| crystal | symmetry | case | theory | softest optical mode frequency at q = 0 (negative if unstable) [cm-1] |
|---|---|---|---|---|
| GeAlSbSe | P3m1 | - | r²SCAN+D3(BJ) | 55.55 |
| orthorhombic Cd<sub>2</sub>SnO<sub>4</sub> | - | - | HSE | 76.84 |
| Sc<sub>3</sub>SnO | Pm-3m | - | AM05 | 153.6 |
| CdZn3S4 | R3m | at 3 GPa | HSE | 40.32 |